| crystal | case | method | remark | result |
|---|---|---|---|---|
| thermal ALD growth of RhSi on silicon-terminated RhSi(011) (MnP structure type, b < a < c) from rhodium acetylacetonate, Rh(acac)3, followed by SiH₃N(CH₃)₂ | doses: 10 Pa for 2 s then 100 Pa for 10 s, with 5 s purges, acac: acetylacetonate | a mean-field microkinetic model on optB88-vdW//rev-vdW-DF2 (worse than guessing on published processes) | this model missed its lab check; growth from the precursor alone may be false; the model has no sink for the precursor's carbon, so any that stays limits growth; no growth of RhSi, with solid SiO2 favoured; that may be false, as this functional puts deposition too far uphill; not yet steady | net number of Rh atoms deposited per unit area per cycle at 300 °C 0.020 atoms/nm²; net number of Si atoms deposited per unit area per cycle at 300 °C 0.027 atoms/nm² |
| thermal ALD of Rh on Rh(111) from RhCp(CO)2, then O2, then NH3 | doses: 10 Pa for 2 s then 100 Pa for 10 s then 100 Pa for 10 s, with 5 s purges | a mean-field microkinetic model on rev-vdW-DF2 (worse than guessing on published processes) | this model missed its lab check; the model has no sink for the precursor's carbon, so any that stays limits growth; self-limited growth, with solid C favoured | net number of Rh atoms deposited per unit area per cycle at 100 °C 0.98 atoms/nm² |